Computed values

[r2SCAN+rVV10] Zr2AsF2 (P-3m1): V/N = 16 A^3/atom
[LAK] potassium lithium phosphide KLi2P (Pmmn): V/N = 21 A^3/atom